According to r2SCAN+rVV10, a cubic Hf1 Mg1 Ni1 Zn1(110) slab [F-43m] (thickness t = 8.9 Å) has a density of states within about 0.2 eV of the Fermi level of 0.565 states/eV per atom.

At the r²SCAN level, orthorhombic Ba1 S1 Se1 Te1 [Pmm2] shows a volume of 30.2 Å³/atom.

According to PBEsol+DMFT, a rhombohedral Au1 C1 Mn2(11-20) slab [R-3m] (thickness t = 4.3 Å) has a largest lasting moment of a d shell in the paramagnet of 3.134 μB and a largest instantaneous moment of a d shell of 3.383 μB.

According to SevenNet-l3i5 (machine-learned potential), monoclinic Cu1 Ta5 [C2/m] (remark: doubtful: it relaxed to a cell whose proportions differ from the given one's by over 8%) has a lowest optical phonon at the zone centre (negative if imaginary) of 62.24 cm⁻¹.

At the optB88-vdW level, a neutral Pt_Se center (next to 3 Sn) in trigonal Pt1 Se4 Sn1 [P-3m1] (supercell size: 24 atoms) shows a density of states within about 0.4 eV of the Fermi level of 0.186 states/eV per atom.

At the GGA-PBEsol level, a Rb_Ba center in cubic Ba2 Fe1 O6 Zr1 [Fm-3m] (1 out of 6) shows a lattice constant a of 7.966 Å, a mean distance from the doped site to its 12 nearest neighbours of 2.845 Å and a change in volume per atom of -0.538 %.

According to GGA-PBEsol, monoclinic Al3 As5 In2 [Cm] has a mean electron effective mass of 0.06 m_e.

At the vdW-DF3-opt1 level, a cubic Al1 Ir1 Mg1 Zr1(110) slab [F-43m] (thickness t = 11.3 Å) shows a work function of 3.91 eV.

According to GGA-PBEsol, Ag substituting for Cd in Mg2CdZnS4 [I-42m] (1 in 5) has a net spin moment of the cell of 0.923 μB and a largest spin moment on one atom of 0.190 μB.

At the vdW-DF level, a tetragonal Sc1 Zn3 Zr2(101) slab [P4/mmm] (thickness t = 12.4 Å) (remark: doubtful: it includes the strain energy of another functional's geometry) shows a surface energy of 1.78 J/m2.

At the r2SCAN+SOC level, a cubic P1 Pt1 Ru1(110) slab [F-43m] (thickness t = 11.8 Å) shows a calculated band gap of 0.00 eV.

According to SCAN, the (11-20) surface of BeZn2Te3 [P3m1] (8.4 Å film) (remark: doubtful: it includes the strain energy of another functional's geometry) has a surface energy of 0.33 J/m2.

According to r2SCAN+D3(BJ), monoclinic Hf1 S1 Se1 [P21/m] has a mean spacing of the layers of 6.075 Å.

According to HSE, a neutral O_i center in rhombohedral Ta2 V3 W1 [R-3m] (24-atom simulation cell, with respect to the elemental phases) (remark: doubtful: it includes the strain energy of another functional's geometry) has a formation energy of -1.91 eV.

At the v2-sregTM level, a hexagonal Mg6 Y2 Zr1(10-10) slab [P6/mmm] (thickness t = 7.7 Å) shows a density of states within about 0.2 eV of the Fermi level of 1.240 states/eV per atom.

According to HSE, an orthorhombic Au3 Cu2(001) slab [Immm] (thickness t = 7.5 Å) has a density of states within about 0.2 eV of the Fermi level of 0.210 states/eV per atom.

According to MS0, tetragonal Br5 Fr4 Tl1 [I4] (remark: doubtful) has a mean electron effective mass of 0.83 m_e.

According to v2-sregTM, a tetragonal Ag1 La2 Sr1(110) slab [P4mm] (thickness t = 5.3 Å) has a work function of 2.69 eV.

According to r²SCAN, the (001) surface of InSn2 [I4/mmm] (14.7 Å film) has a surface energy of 0.34 J/m2.

According to HSE, a Li_Ag center (4-fold site) in orthorhombic Ag2 Al2 La1 [Cmme] (1 out of 12) has a density of states within about 0.4 eV of the Fermi level of 0.493 states/eV per atom.

At the r²SCAN level, the (100) surface of Ba2MgP2 [Cmc21] (6.6 Å film) shows a surface energy of 0.92 J/m2.

At the GGA-PBEsol level, a neutral V_Fe center (next to 4 Al and 10 Fe) in trigonal Al2 Fe7 [P-3m1] (supercell size: 36 atoms) shows a density of states within about 0.4 eV of the Fermi level of 0.924 states/eV per atom, a spin polarisation near the Fermi level of -10.60 %, a net spin moment of the cell of 54.44 μB and a largest spin moment on one atom of 2.369 μB.

According to GGA-PBEsol, an orthorhombic Co5 Ti1(100) slab [Cmmm] (thickness t = 5.2 Å) (remark: doubtful) has a surface energy of 3.01 J/m2.

At the r²SCAN level, an Au_Cu center in tetragonal Co1 Cu1 In2 [P4/mmm] (1 out of 8) shows a substitution energy of -0.20 eV.